Simulation summary

Hf$_{2}$Be$_{3}$Bi (R$\bar{3}$m) by r2SCAN+rVV10 => formation energy -0.13 eV atom⁻¹
LaEuNi$_{4}$ (F$\bar{4}$3m) by r2SCAN => formation energy -0.21 eV atom⁻¹
InAlTe$_{2}$ (I4/mcm) by HSE06 => formation energy -0.48 eV atom⁻¹
Mn$_{31}$ReN$_{32}$ (Pm$\bar{3}$m) by r2SCAN => formation energy -0.55 eV atom⁻¹
Mn$_{2}$Au$_{2}$OS$_{3}$ (P$\bar{6}$m2) by r2SCAN => formation energy -0.74 eV atom⁻¹
Y$_{2}$PtGe (Amm2) by r2SCAN => formation energy -1.18 eV atom⁻¹
Ag$_{2}$ZnF$_{4}$ (Pbam) by PBEsol => formation energy -1.48 eV atom⁻¹
polonium monosulfide (P4$_{2}$/mmc) by r2SCAN+rVV10 => formation energy 0.06 eV atom⁻¹
TiRh2Zn (Fm-3m) by r2SCAN => formation energy -0.86 eV atom⁻¹
Rb$_{2}$GeO$_{3}$ (Cmc2$_{1}$) by r2SCAN => formation energy -1.87 eV atom⁻¹
Mo3SeF24 (Fm-3m) by optB86b-vdW => formation energy -2.34 eV atom⁻¹
Hf$_{6}$Hg$_{4}$Bi$_{2}$N$_{3}$ (C2/m) by r2SCAN => formation energy -0.77 eV atom⁻¹